Simulation summary

Task: estimate the rev-vdW-DF2 result for ordered Sn0.5Si0.5Se2 (I-4).
Answer: shear modulus (Hill average) 12.54 GPa, Young's modulus (Hill average) 31.42 GPa, elastic constant C11 35.27 GPa, elastic constant C12 4.54 GPa and elastic constant C13 22.13 GPa